Calculated properties

compound  case  method  Ag–P distance to the 4 nearest P neighbors [Å]  force constant k of the Ag–P stretch (4 nearest P atoms) [eV/Å²]
InP (indium(III) phosphide)  Ag at the In position, charge -2  HSE  2.50  3.3